Simulation summary

Calculations on the reaction Mo(PF2)2(PF3)2* → Mo(PF2)2(PF3)* + PF3* on Mo(110) with harmonic transition-state theory on rev-vdW-DF2 (remark: this method missed its lab check on barriers; a ligand is bound by another atom than usual; only an estimate, as no saddle converged) yield a log10 of the backward rate constant in s⁻¹ (300 °C, per site at unit coverages) of 3.7.

Calculations on a freestanding (100)-oriented film of rocksalt AlN (Fm-3m, 12 cation layers thick) (bare) with one-shot HSE06 on r2SCAN+rVV10 orbitals and geometries (remark: not checked against measurements; the k-mesh can miss a band edge) yield an electron affinity (from the bulk band edge, mean of both faces) of -0.58 eV.

With PBEsol + Boltzmann transport with electron-phonon scattering, we obtain for RhTe (P63/mmc) (remark: the same calculation in r2SCAN missed its lab check on Hall coefficients for a constant mean free path) an ordinary weak-field Hall coefficient at 295 K (negative if electron-like) (field along a) of 0.585 ×10⁻¹⁰ m³/C, an ordinary weak-field Hall coefficient at 295 K (negative if electron-like) (field along c) of -0.580 ×10⁻¹⁰ m³/C, an ordinary weak-field Hall coefficient at 295 K (negative if electron-like) (averaged over directions) of 0.197 ×10⁻¹⁰ m³/C and a phonon-limited Hall mobility at 295 K (from the means over directions) of 0.94 cm²/(V s).

Calculations on the reaction HfCl4 → HfCl3* + Cl* on a-HfO2 with a surface OH coverage of 6.7 per nm² (1.19 nm² cell) with r2SCAN+rVV10 (remark: this method missed its lab check on barriers; one patch of a glass that a learned potential made) yield an activation barrier (from the adsorbed state) of 0.57 eV and a transition-state energy (relative to the separated reactants) of -2.27 eV.

Calculations on the gas-phase electron-impact dissociative ionization HfI3 + e⁻ → I⁺ + HfI2 + 2e⁻ with B2GP-PLYP-D3(BJ)//ωB97X-D3(BJ) (remark: not checked against measurements; includes a large, rough spin-orbit shift) yield a thermochemical threshold energy at 0 K of 14.08 eV.

Calculations on an isolated pair of neutral Na and Ca atoms (lowest electronic state found, relative to the separate atoms) with scalar-relativistic LDA (remark: not checked against measurements) yield an interaction energy (0.4 Å apart) of 1030.0 eV, an interaction energy (0.45 Å apart) of 756.6 eV, an interaction energy (0.5 Å apart) of 553.4 eV, an interaction energy (0.6 Å apart) of 311.4 eV, an interaction energy (0.7 Å apart) of 189.4 eV and an interaction energy (0.8 Å apart) of 123.7 eV.

Calculations on RuF2(a) + H(a) → RuF(a) + HF(a) on CsCl-type RuSi(110) (Ru/Si-terminated) with harmonic transition-state theory on optB88-vdW//rev-vdW-DF2 (remark: the same calculation in rev-vdW-DF2 missed its lab check on barriers) yield a log10 of the forward rate constant in s⁻¹ (200 °C, per site at unit coverages) of 5.4, a log10 of the forward rate constant in s⁻¹ (300 °C, per site at unit coverages) of 6.7, a log10 of the forward rate constant in s⁻¹ (400 °C, per site at unit coverages) of 7.7 and a log10 of the backward rate constant in s⁻¹ (300 °C, per site at unit coverages) of 5.9.

Calculations on Al(Me-amd)(C2H5)2 adsorbed on Al-terminated RuAl(100) (Me-amd: N,N'-dimethylacetamidinate) with rev-vdW-DF2 (remark: this method missed its lab check) yield an adsorption energy (negative if bound) of -1.92 eV and a formation energy (against Al(s), CH4(g), NH3(g) and H2(g)) of 4.21 eV.

With binary-encounter-Bethe (BEB) theory on Hartree-Fock orbitals with an ωB97M-V threshold, we obtain for gaseous Nb(SH) (name: (sulfanyl)niobium) (remark: not checked against measurements; Hartree-Fock's electronic state may differ from DFT's) a total electron-impact ionization cross section at 50 eV of 10.6 Å², a total electron-impact ionization cross section at 70 eV of 10.4 Å², a total electron-impact ionization cross section at 100 eV of 9.68 Å², a total electron-impact ionization cross section at 200 eV of 7.23 Å², a total electron-impact ionization cross section at 500 eV of 4.07 Å² and a total electron-impact ionization cross section at 1000 eV of 2.43 Å².

With r2SCAN-D4//ωB97X-D3(BJ), we obtain for an intermediate in the gas-phase reaction RhCl(CO)2 + Si2H6 → Rh(SiH3)(CO)2 + SiH3Cl (singlet, whose only reacting bonds are the old Rh-Cl and the new Rh-Si, off the path) (remark: not checked against measurements) an enthalpy at 298 K relative to the separated reactants of -123.7 kJ/mol.

With r2SCAN-D4//PBE0-D3(BJ), we obtain for the gas-phase reaction AlH2(EtCp) → AlH + cyclo[C(CH2CH3)CHCH2CHCH] (remark: the same calculation in ωB97M-V missed its lab check) a reaction enthalpy at 298 K of 229.3 kJ/mol.

Calculations on the reaction CH3CCH* → CH3CC* + H* on Si-terminated tetragonal MoSi2(112) with harmonic transition-state theory on RPBE//rev-vdW-DF2 (remark: the surface itself rearranges) yield a log10 of the backward rate constant in s⁻¹ (300 °C, per site at unit coverages) of 2.7.

Calculations on the initial uptake of SiH4 with no inhibitor on bare Si(100), with buckled dimers (p(2×2)) versus amorphous HfO2 with 6.7 OH per nm² (precursor at 10 Pa) with transition-state theory on r2SCAN+rVV10 (no better than guessing on published processes) (remark: this method missed its lab check on sticking probabilities; first steps on ideal surfaces, not a film's selectivity; one patch of a glass that a learned potential made; this approach missed its lab check on selectivity) yield a log10 of the uptake rate on bare Si over that on HfO2 (400 °C) of 4.6, a log10 of the uptake rate on bare Si over that on HfO2 (500 °C) of 4.0 and a log10 of the uptake rate on bare Si over that on HfO2 (600 °C) of 2.7.

With one-shot HSE06 on r2SCAN+rVV10 orbitals and geometries, we obtain for a Pca2_1 ZrO2 (111) slab in vacuum (5 cation layers) (polar axis c, in-plane lattice relaxed, with areas as cut, with 1 × (OH⁻ added on the positive face and H⁺ added on the negative face) per 46 Å² cell) (remark: not checked against measurements; sensitive to the arrangement of H; the k-mesh can miss a band edge) an ionisation energy (polarization's positive face) of 7.15 eV, an ionisation energy (polarization's negative face) of 7.18 eV, an electron affinity (polarization's positive face) of 1.70 eV, an electron affinity (polarization's negative face) of 1.74 eV and a theoretical band gap (counting any surface states) of 5.45 eV.

Calculations on an iron interstitial defect in 4H-silicon carbide (4H polytype, charge +1, spin 3/2, about C3v symmetry, nucleus: Si with 4 C at 1.88 to 1.90 Å, 3.87 Å from the atom with the most spin, mean of 3 alike) with PBEsol on HSE06 geometries (remark: the isotropic part lacks core polarization) yield an isotropic ²⁹Si hyperfine coupling a of -7.33 MHz and an axial ²⁹Si hyperfine coupling b (A∥ = a + 2b) of -0.61 MHz.

With r2SCAN+rVV10, we obtain for wurtzite Ga0.75Sc0.25N with Al on 8.33% of the cation sites (stress-free, one quasi-random Ga32Sc12Al4N48 cell, uniform polarization reversal through the layered hexagonal structure) a spontaneous polarization (half the charge switched along c) of 121.0 μC/cm², a mean travel of the anions relative to the cations of 1.199 Å and an effective charge of an anion over its travel of -3.00 e.

With HSE06, we obtain for an N vacancy near the interface of Si3N4 deposited on the polar faces of Al0.25Ga0.75N (1.8 Å into the amorphous Si3N4 from interface 2, the N face, (000-1), of Al0.25Ga0.75N against Si3N4, at a site bonded to 3 Si) (remark: one site in one model; this method missed its lab check; includes rebonding) a mass-weighted displacement ΔQ between the charge states (+1/-1) of 9.1 amu^½ Å.

Calculations on the gas-phase dissociative ionization e⁻ + SiMe2 → SiMe⁺ + CH3 + 2 e⁻ with r2SCAN-D4//ωB97X-D3(BJ) (remark: not checked against measurements) yield a thermochemical threshold energy at 0 K of 10.08 eV.

With HSE06 (partly with r2SCAN force constants) + T-matrix and Boltzmann transport, we obtain for As on O's site in wurtzite BeO (P63mc) (charge -1, no free-carrier scattering, 1e20 defects/cm³, averaged over directions) (remark: the same calculation in r2SCAN missed its lab check on dopants that give free carriers; the defect's scattering is probably a little low; the change in the bonds probably reaches beyond the atoms calculated) a reduction of the lattice thermal conductivity at 300 K of 63 % and an added thermal resistivity at 300 K of 4.5 m K/kW.

Calculations on the fragmentation COOH(a) → CO(a) + OH(a) on (10-11)-oriented ε-TaN with nitrogen termination with harmonic transition-state theory on rev-vdW-DF2 (remark: this method missed its lab check on barriers) yield a log10 of the forward rate constant in s⁻¹ (200 °C) of 7.0, a log10 of the forward rate constant in s⁻¹ (300 °C) of 8.1, a log10 of the forward rate constant in s⁻¹ (400 °C) of 8.9 and a log10 of the backward rate constant in s⁻¹ (300 °C, per site at unit coverages) of -0.8.

With r2SCAN, we obtain for a Ge dangling bond (backed by two Si and one Ge) with added H near the interface of SiO2 on relaxed Si0.75Ge0.25(001) (0.9 Å into the Si0.75Ge0.25 from interface 1) (remark: one site in one model; this method missed its lab check) a Ge-H bond length (charge state 0) of 1.534 Å, a harmonic Ge-H stretch wavenumber (charge state 0) of 2075 cm-1, an anharmonic Ge-H stretch wavenumber (charge state 0) of 2006 cm-1, a harmonic Ge-D stretch wavenumber (charge state 0) of 1478 cm-1 and an anharmonic Ge-D stretch wavenumber (charge state 0) of 1443 cm-1.

With ωB97M-V//ωB97X-D3(BJ), we obtain for Br loss from CBr3⁺ to give CBr2⁺ in the gas phase (remark: not checked against measurements) a dissociation energy at 0 K of 3.26 eV.

Calculations on an Al atom (bonded to 4 O at 1.75 to 1.80 Å; 2.4 Å from the defect's centre; 4.2 Å into the amorphous Al2O3 from the interface) at an O vacancy (charge +2; 4.4 Å into the amorphous Al2O3 from the interface) in a stack of amorphous Al2O3 on amorphous SiO2 with PBEsol ΔSCF on HSE06 geometries (remark: atoms' shifts narrowly missed their lab check; one small model of the interface; includes a wider rearrangement of the stack; the frozen core made Al's shifts 12% off in test molecules; not converged with the cell's size) yield a core-level Al 2p binding-energy shift (relative to the mean line inside the amorphous Al2O3 without the defect) of 1.41 eV and an initial-state part of the Al 2p shift (relative to the mean line inside the amorphous Al2O3 without the defect) of 1.45 eV.

With RPBE, we obtain for a single Ru adatom on bare CoSi2(111), ending in a Si-Co-Si trilayer (remark: the same calculation in r2SCAN+rVV10 missed its lab check on metal adatoms; functionals disagree on its spin) an adsorption energy from the free atom (negative if bound) of -6.158 eV.